compound; space group; case; theory; remark; result
Ag2GaS3; Cc; As substituting for S (site 3 of 3), 1 in 24; HSEsol; -; density of electronic states g(E) within roughly 0.4 eV on either side of the Fermi level 0.399 states/eV per atom
Al1 Co1 Ir1 Mn1; F-43m; -; DFT-HSE06; -; "density of electronic states g(E) within roughly 0.4 eV on either side of the Fermi level 0.435 states/eV per atom; degree of spin polarisation around E_F -36.57 %; largest on-site spin moment 3.763 μB"
Hf1 Pd2 Ti2 Zr1; I4/mmm; -; DFT-r2SCAN; -; "density of electronic states g(E) within roughly 0.4 eV on either side of the Fermi level 0.703 states/eV per atom; formation energy referenced to the P4/mmm phases of ZrTiPd and HfTiPd 1.575 meV/atom"
tantalum disulphide; R-3m; substitutional indium on the tantalum site, on 1 of 8 sublattice sites; DFT (LDA); -; density of electronic states g(E) within roughly 0.4 eV on either side of the Fermi level 0.424 states/eV per atom
In1 Ir2 Sc4; R-3m; substitutional palladium on the iridium site, on 1 of 8 sublattice sites; r2SCAN+SOC; -; density of electronic states g(E) within roughly 0.4 eV on either side of the Fermi level 0.532 states/eV per atom
AlB2-type scandium diboride; -; substitutional tin on the scandium site, on 1 of 8 sublattice sites; DFT-HSE06; -; density of electronic states g(E) within roughly 0.4 eV on either side of the Fermi level 0.242 states/eV per atom
B1 Ge3 Nb5; P6_3/mcm; neutral missing germanium atom, 36-atom host supercell; r2SCAN+SOC; -; density of electronic states g(E) within roughly 0.4 eV on either side of the Fermi level 0.467 states/eV per atom
Nb4W2Mo3; P-3m1; Hf substituting for Nb (14-fold site), 1 in 16; v2-sregTM; doubtful: the average over energy may be far from the value at the Fermi level itself, and can even change the other way; density of electronic states g(E) within roughly 0.4 eV on either side of the Fermi level 0.638 states/eV per atom
Ba1 P2 Pt2 Y1; P-3m1; neutral missing barium atom, 24-atom host supercell; DFT-r2SCAN; -; density of electronic states g(E) within roughly 0.4 eV on either side of the Fermi level 0.502 states/eV per atom
Cr1 Hf1 N4 V1 Zr1; Pmm2; -; HISS; -; "density of electronic states g(E) within roughly 0.4 eV on either side of the Fermi level 0.088 states/eV per atom; degree of spin polarisation around E_F -82.10 %; largest normal-mode wavenumber at the simulation cell's Brillouin-zone center 642.4 cm-1; largest on-site spin moment 2.542 μB"
Y8SnSb3Te4; R-3m; neutral Y vacancy (next to 3 Sb and 3 Te), 32-atom cell; DFT-HSE06; -; density of electronic states g(E) within roughly 0.4 eV on either side of the Fermi level 0.213 states/eV per atom
Al1 C1 Sc2 Y1; P4/mmm; neutral interstitial aluminum, 30-atom host supercell; HSE12s; -; density of electronic states g(E) within roughly 0.4 eV on either side of the Fermi level 0.265 states/eV per atom